{"formula": "Sb2S3", "sg": "P-1, no. 2", "xc": "r²SCAN+rVV10", "effective mass of electrons at an angle of 3° to the crystallographic c axis [m₀]": 0.28, "electron effective mass along a direction 17° from [110] [m₀]": 0.76, "electron effective mass at 25° from the normal to the bc plane [m₀]": 2.8}
{"formula": "Na2BaCeSe4", "sg": "P2/m, no. 10", "xc": "r²SCAN+rVV10", "b-axis electron effective mass [m₀]": 6.2}
{"formula": "C10H18MgN12O6", "sg": "P-1, no. 2", "xc": "r²SCAN+rVV10", "electron effective mass along a direction 3° from [100] [m₀]": 3.6, "conduction-band effective mass at 9° to the b direction [m₀]": 4.3}
{"formula": "C16H14BrNO2", "sg": "P21, no. 4", "xc": "r²SCAN+rVV10", "b-axis electron effective mass [m₀]": 2.0, "m_e* along a [m₀]": 12}
{"formula": "Na3ZnIn3Cl8", "sg": "R-3m, no. 166", "xc": "r²SCAN+rVV10", "electron effective mass in the ab plane [m₀]": 0.58, "electron effective mass along c [m₀]": 0.83}
{"formula": "BaSr2In2As4", "sg": "C2/m", "xc": "r²SCAN+rVV10", "b-axis electron effective mass [m₀]": 0.13, "conduction-band effective mass at 22° from the normal to the (001) plane [m₀]": 0.33, "electron effective mass along [10−1] [m₀]": 2.3}
{"formula": "SrIrO4", "sg": "C2/c, no. 15", "xc": "r²SCAN", "effective mass of electrons at an angle of 25° to the crystallographic c axis [m₀]": 1.5, "b-axis electron effective mass [m₀]": 3.5, "electron effective mass at 25° from the normal to the bc plane [m₀]": 4.2}
{"formula": "InB3O6", "sg": "C2, no. 5", "xc": "r²SCAN", "effective mass of electrons at an angle of 10° to the crystallographic c axis [m₀]": 0.56, "electron effective mass at 10° from the normal to the bc plane [m₀]": 0.64, "b-axis electron effective mass [m₀]": 0.68}